First-principles data

At the DFT-r2SCAN level, Sc2MgAu4Al in R-3m shows an interband ε2 (0.5 eV) of 124, an interband ε2 (0.75 eV) of 59, an interband ε2 (1 eV) of 33, an interband ε2 (1.25 eV) of 20, an interband ε2 (1.5 eV) of 13 and an interband ε2 (2 eV) of 7.7.